Simulation summary

LAK on r²SCAN geometries run on amorphous InGaZnO4, O atom (bonded to 2 In, 1 Ga and 1 Zn; 3.91 Å from the defect) at an O vacancy (charge +2; the missing O was bonded to 1 In and 2 Ga; nearest metals Ga at 1.9 Å, Ga at 2.2 Å, In at 2.3 Å, Zn at 2.8 Å and Zn at 2.9 Å) (remark: such values missed their lab check; a learned potential made the glass) finished: ¹⁷O C_Q = 4.64 MHz
transition-state theory on rev-vdW-DF2//r²SCAN+rVV10 run on dehydrated amorphous SiO₂ with 1.4 free OH groups per nm² and strained, exposed Si atoms, reaction Hf(NMe2)4 → HfC4H12N2* + C2H6N* + C2H6N* (Hf(NMe2)4 = tetrakis(dimethylamido)hafnium) at a full inhibitor layer of butanethiol (bound by BuSH → C4H9S* + H*; 0.7 per nm²), 1.45 nm² cell, gas at 10 Pa (remark: not checked against measurements; an unconfirmed saddle; one patch of a glass that a learned potential made; the slab has a lower form; with estimated vibrations) finished: log10 of the rate constant from the adsorbed state in s⁻¹ at 250 °C = 3.2
rev-vdW-DF2//r²SCAN+rVV10 run on clean Ru(0001), trichloro(cyclopentadienyl)hafnium adsorbed on a full inhibitor layer of aniline (bound by aniline → C6H6N* + ½ H2; 1.9 per nm²), less one molecule per cell,, 1.57 nm² cell (remark: not checked against measurements) finished: E_ads of the molecule (negative = bound) = -2.19 eV
HISS run on monoclinic HfO₂, Co at the Hf position (Co_Hf), net spin 5 μB at charge 0 and 4 μB at charge -1 (remark: the same atoms are lower as another defect; the host also self-traps holes; such barriers missed their lab check, and real ones can be far lower) finished: classical barrier to hole trapping by the defect in charge state -1, from configuration-coordinate curves = 0.00 eV, Marcus activation energy for hole capture by the defect in charge state -1 = 0.00 eV